We ran hybrid DFT (HSE06) on K2NaZnF6 (I4/m) and found that its lowest q = 0 optical phonon frequency ν_opt (minus sign if imaginary) is -428.6 cm⁻¹.